- the reaction TaH3Cp2(g) + 4 SiHCl3(g) + 13/6 H2(g) → TaSi2(s) + 10/3 CH3CCH(g) + 2 SiCl2(g) + 8 HCl(g): rev-vdW-DF2 (remark: this method missed its lab check, putting depositions too far uphill) ΔE_rxn (electronic) 12.72 eV, free energy change of the reaction at 200 °C, 1 bar of each gas 7.62 eV, free energy change of the reaction at 300 °C, 1 bar of each gas 6.59 eV, free energy change of the reaction at 400 °C, 1 bar of each gas 5.56 eV
- adsorbate-free Pd (111) facet, N atom (in C6H18N3Ti; bonded to 2 C and Ti) of the adsorbed product of the step Ti(NMe2)4 → Ti(NMe2)3* + NMe2*, adsorbed at a surface density of 0.95 × 10¹⁴ per cm²: PBEsol ΔSCF on r2SCAN+rVV10 geometries (remark: its lab check passed, but had no case like this; the product may have lower forms) N 1s BE (vs. EF, one-point calibration to experiment) 397.87 eV
- bilayer of GaSe-type GaInSe2 (Se-In-Ga-Se from the bottom) on ZrSe2 in AbC AccA stacking, stacking order: bottom → top, anions: uppercase, in-plane lattices: strained to match: HSE06 on r2SCAN+rVV10 geometries (remark: not checked against measurements) VBM at Γ relative to the vacuum level above -5.987 eV, layer-projected weight of the valence band maximum (VBM) on layer 1 from the bottom 97 %, layer-projected weight of the valence band maximum (VBM) on layer 2 from the bottom 3 %, M-valley conduction band edge Ec relative to the vacuum level on the upper side -4.665 eV, layer 1 character of the conduction-band minimum (bottom layer = 1) 99 %, layer 2 character of the conduction-band minimum (bottom layer = 1) 1 %
- chlorinated α-Al2O3(0001) with surface densities of 5.1 nm⁻² terminal Cl and 5.1 nm⁻² bridging OH, reaction O-H* + AlMe2(OiPr) → O-AlMe(OiPr)* + CH4 (first ligand exchange), periodic surface cell, 1.37 nm²: HSE06-D3(BJ)//r2SCAN+rVV10 (remark: not checked against measurements) adsorption energy of the reactant before it reacts (negative values mean binding) -1.43 eV, reaction energy ΔE, separated reactants → separated products -2.40 eV, energy of reaction from isolated reactants to isolated products, at the best site identified -2.87 eV, product-complex energy relative to the separated reactants (products adsorbed, not yet desorbed) -2.51 eV, ΔE_des of the gaseous product 0.11 eV
- 3C-SiC, C monovacancy paired with H at an interstitial site, 3C polytype, charge +3, nearly C3v symmetry, atom: the defect's H, with 2 Si as neighbours: r2SCAN meta-GGA (remark: the H fills the vacancy) Einstein wavenumber ν̃_E in the stiffest direction with the remaining atoms held fixed 850 1/cm, Einstein wavenumber along the intermediate principal axis (all other atoms fixed) 672 1/cm, Einstein wavenumber along the softest principal axis (all other atoms fixed) 623 1/cm
- amorphous AlN with one added Co atom, net charge 0, mean of per-cell minimum-energy sites: DD-PBE0 on r2SCAN geometries (remark: not checked against measurements; a learned potential made the glass) solution energy (atomic Co reference) -2.01 eV
- bare monoclinic HfO2(-111), C atom (in C6H18N3Sn; bonded to 3 H and N; C-N 1.45 Å) of the adsorbed product of the step Sn(NMe2)4 → Sn(NMe2)3* + NMe2*, coverage 0.76 per nm²: r2SCAN on r2SCAN+rVV10 geometries (remark: the product may have lower forms) Q_Bader of C (ground state) 0.40 e, atoms-in-molecules (AIM) charge on C with the core vacancy present and its charge counted -0.76 e, core-hole-induced increase in the adsorbate's Bader electron count (overestimates CT) 0.16
- a-InGaZnO (In:Ga:Zn = 2:1:1), In atom (bonded to 4 O; 3.86 Å from the defect) at interstitial H (charge -1; as a hydroxyl; nearest metals Zn at 2.6 Å, Ga at 2.7 Å, In at 2.7 Å, In at 2.7 Å and Zn at 3.1 Å): LAK on r2SCAN geometries (remark: such values missed their lab check, which had only other elements; a learned potential made the glass; it may ionize in a larger cell; metals trap two of the electrons, and in HSE06 such forms are almost never as stable as charge +1) ¹¹⁵In NMR quadrupolar coupling parameter C_Q 155 MHz
- hydrogen interstitial (H_i) in amorphous Ga-Zn oxide with Ga:Zn = 2:1, mean across sites: HSE06 + transition-state theory with r2SCAN prefactors (remark: a learned potential made the glass; not checked against measurements) log10(k/s⁻¹) of the lowest-barrier metal-to-metal H hop at 100 °C, q = -1 1.9
- reaction Cu(iPr-amd)* + H* → Cu* + HiPr-amd* on Al/Cu-terminated η2-CuAl(001) (axes b < c < a), HiPr-amd: N,N'-diisopropylacetamidine, iPr-amd: N,N'-diisopropylacetamidinate: r2SCAN+rVV10//rev-vdW-DF2 (remark: this method puts whole depositions too far uphill) ΔE_rxn (species adsorbed separately) 0.45 eV
- HfS2 (P-3m1) with P on 2.08% of the S sites (6.2×10²⁰ cm⁻³), bulk layered material, ordered neutral dopants, lattice constants fixed at pristine r2SCAN+rVV10 values, SOC neglected: TASK on r2SCAN+rVV10 geometries (remark: not checked against measurements) magnetic moment per impurity atom 1 Bohr magnetons, on-site magnetic moment of phosphorus 0.35 Bohr magnetons, magnetic moment on the ligands of P 0.01 Bohr magnetons
- SiO2/GaN(1-100) interface, O atom (bonded to 1 Si at 1.65 Å and 2 Ga at 1.91 to 2.19 Å; 4.8 Å from the defect's centre; 0.8 Å into the amorphous SiO2 from the interface) at an N vacancy (charge +3; 3.4 Å into the GaN from the interface) in a stack: PBEsol ΔSCF on HSE06 geometries (remark: atoms' shifts narrowly missed their lab check; one small model of the interface; not converged with the cell's size) O 1s chemical shift relative to the same atom in the absence of the defect 1.81 eV, O 1s initial-state shift referenced to the same atom without the defect 2.22 eV
- a-InGaZnO4 cooled at a rate of 270 × 10¹² K/s, Ga atom (bonded to 4 O; to 5 O without the defect; 1.95 Å from the defect) at an O vacancy (charge +2; the missing O was bonded to 1 In and 2 Ga; nearest metals Ga at 2.0 Å, In at 2.1 Å, In at 2.8 Å, Ga at 3.0 Å and Ga at 3.1 Å): LAK on r2SCAN geometries (remark: such values missed their lab check; a learned potential made the glass) ⁷¹Ga QCC (C_Q) -20.0 MHz
- gaseous VO(OMe)3, name: trimethoxooxovanadium: G0W0@ωB97X-D3(BJ)//ωB97X-D3(BJ) (remark: not checked against measurements) EB of occupied level 13 (numbered from the HOMO, degenerate levels grouped) 30.4 eV
- GaN, substitutional Zn impurity at the Ga site paired with a Ga monovacancy, charge -1, spin 3/2, about C1 symmetry, nucleus: Ga with 4 N at 1.90 to 1.97 Å, 1.9 Å from the atom with the most spin: DD-PBE0 on HSE06 geometries ⁶⁹Ga quadrupole coupling constant 14.0 MHz, integrated spin magnetization in the atom's Voronoi volume -0.003 electrons
- SrZrO3 perovskite with 2 Ga on Zr sites and 1 oxygen vacancy per 8 f.u., energetically lowest arrangement found, zero-stress geometry, Amm2, pseudocubic a ≤ b ≤ c, monodomain at 0 K, strain-clamped: DFT (PBEsol) (remark: the same calculation in r2SCAN+rVV10 missed its lab check; the cell is polar, so this may be a frozen ferroelectric's response; its symmetry isn't settled) smallest principal value of the zero-frequency dielectric tensor 24.9, intermediate principal value of the static permittivity tensor 37.2, maximum principal static relative permittivity 49.3
- CH3OH(a) → CH2OH(a) + H(a) on the Rh(111) surface with a preadsorbed fluorine density of 11.9 atoms/nm², cell cross-section 1.01 nm^2: harmonic transition-state theory on optB88-vdW//rev-vdW-DF2 (remark: the same calculation in rev-vdW-DF2 missed its lab check on clean surfaces' barriers; the barrier may be too high, as the path starts above the reactants' lowest state; any barrier to entering the layer is left out; only an estimate, as no saddle converged) log10 of the reactive sticking coefficient at 300 °C, neglecting site blocking by the layer -5.7
- the gas-phase reaction Bi(CF3)3 → Bi(CF3)2 + CF3: a collision-limit estimate on CCSD(T)//PBE0-D3(BJ) (remark: not checked against measurements) log10 of an upper bound on the high-pressure rate constant in s⁻¹ at 200 °C -1.9, log10 of an upper bound on the high-pressure rate constant in s⁻¹ at 300 °C 1.9
- MoC (space group P-6m2), Mn migration by the vacancy mechanism, on Mo's site, paired with a vacancy of Mo: r2SCAN meta-GGA (remark: not checked against measurements; activation energies built on it missed their lab check) barrier to migration parallel to the (001) plane 2.78 eV, upper limit on the migration energy for diffusion in all three dimensions 3.32 eV, peak energy of the highest impurity–vacancy exchange step, measured from the most strongly bound impurity–vacancy pair 2.04 eV
- wurtzite GaN with Nd on 25% of the cation sites, stress-free, one quasi-random Ga36Nd12N48 cell, uniform polarization reversal through the layered hexagonal structure: HSE06 on r2SCAN+rVV10 geometries (remark: not checked against measurements) polarization switching barrier 360.3 meV per formula unit
- amorphous In-Zn oxide (In:Zn = 2:1), In atom (bonded to 5 O; 2.97 Å from the defect) at an O vacancy holding one H (charge +1; as H on metal; the missing O was bonded to 2 In and 2 Zn; nearest metals Zn at 1.8 Å, Zn at 2.0 Å, In at 2.1 Å, In at 3.0 Å and In at 3.7 Å): LAK on r2SCAN geometries (remark: such values missed their lab check, which had only other elements; a learned potential made the glass; includes a lasting rearrangement of the glass) ¹¹⁵In NMR quadrupolar coupling parameter C_Q 189 MHz
- heavily tin-doped GaP (F-43m, 1.5×10²¹ dopant atoms/cm³ on 6.25% of the gallium sites), without spin-orbit coupling, periodic arrangement of neutral dopant atoms, undoped bulk r2SCAN cell dimensions: LAK on r2SCAN geometries (remark: the same calculation in HSE06 missed its lab check; the sampled k-points may miss some valleys) Fermi level with the valence band maximum set to zero 2.460 eV, optical effective mass of the conduction electrons 0.441 m0, Drude plasma frequency 2.20 eV
- amorphous In-Ga-Zn oxide (In:Ga:Zn = 3:2:1), Ga atom (bonded to 5 O; to 4 O without the defect; 2.76 Å from the defect) at interstitial H (charge -1; as H on metal; nearest metals In at 1.8 Å, Ga at 2.0 Å, Zn at 2.0 Å, Ga at 2.8 Å and Ga at 3.1 Å): LAK on r2SCAN geometries (remark: such values missed their lab check; a learned potential made the glass; usually not the lowest form at this charge; the sign means little, as η is near 1) ⁷¹Ga QCC (C_Q) -23.6 MHz
- interstitial O in amorphous In-Ga-Zn oxide (In:Ga:Zn = 1:4:1), mean over sites: DD-PBE0 (remark: a learned potential made the glass; not checked against measurements; it may sooner change its charge at most sites; a lower hop is often missed) lowest single-hop barrier (charge 0, the O-O bond passes to another pair of O) 1.51 eV